At the BLYP level, ScO₂ (C2/m, no. 12) (remark: without LO-TO splitting) shows a highest zone-center phonon frequency of 842 cm⁻¹.
At the DFT-PBEsol level, Ba₂SrPbPt₂O₆ (Cm, no. 8) ((010)-plane biaxial strain: +1.6%, cell clamped out of plane) shows a computed band gap of 0.38 eV.
At the DFT-r2SCAN level, Mg₃ZnO₄ (Pmmm, no. 47) (under uniaxial strain of -3% in the [010] direction) shows a computed smallest direct gap of 4.475 eV.
At the SG4 level, In₂GeTe (I4̄2d, no. 122) ((001) biaxial strain, ε = +1.6%) shows a computed band gap of 0.00 eV.
At the DFT-PBEsol level, ScZnGaGe (Pmmm) shows a formation energy of -0.49 eV per atom.
According to PBE0, LiFeBr₄ (Cmmm, no. 65) has a volume of 27.6 Å³ per atom.
At the DFT-HSE06 level, ScAgSSe (Cm, no. 8) ((010) biaxial strain, ε = -3%) shows a computed smallest direct gap of 2.381 eV.
At the DFT-PBEsol level, Sr2Sc (R-3m) (remark: without LO-TO splitting) shows a highest zone-center phonon frequency of 156 cm⁻¹.
According to DFT-r2SCAN, Al₂GeTe (I4̄2d, no. 122) (remark: without LO-TO splitting) has a highest zone-center phonon frequency of 387 cm⁻¹.
According to PBEsol+D3(BJ), AsSeBr (R3m, no. 160) has a mean electron effective mass of 0.34 electron masses.
According to rev-vdW-DF2, HfPtGe (Pnma, no. 62) has an energy relative to the F-43m structure of 85.77 meV/atom.
At the DFT-PBEsol level, Al₅As₃Sb₂ (Imm2, no. 44) shows a lowest optical phonon at the zone centre (negative if imaginary) of 55.06 cm⁻¹.
At the vdW-DF-C09 level, Ca3SeC3 (Cmmm) (+1% uniaxial strain along [010]) shows a computed smallest direct gap of 0.481 eV.
At the DFT-HSE06 level, CuIn₃Sb₂S₂ (P4̄m2, no. 115) (remark: doubtful) shows a computed smallest direct gap of 0.222 eV.
At the PET-OMat-S (machine-learned potential) level, Sc₂RuCd₂ (I4/mmm, no. 139) shows a lowest optical phonon at the zone centre (negative if imaginary) of 66.89 cm⁻¹.
At the evGW0@r²SCAN level, YInCu2Te4 (P2/m) shows a computed band gap of 0.28 eV.